Computed values

When ZnCoAl4O8 (F-43m) is calculated with r2SCAN meta-GGA, the E_f is -2.8 eV atom⁻¹.
When Ge1 Pt2 Ru2 Si3 (Pm, no. 6) is calculated with MACE-MPA-0 (machine-learned potential), the E_f is -0.6 eV atom⁻¹.
We ran rev-vdW-DF2 on Hf2 Se4 Sn1 Te2 (C2/m, no. 12) and found that its E_f is -0.8 eV atom⁻¹.
When Ge1 Se3 Zn1 (R-3, no. 148) is calculated with r2SCAN meta-GGA, the E_f is -0.3 eV atom⁻¹.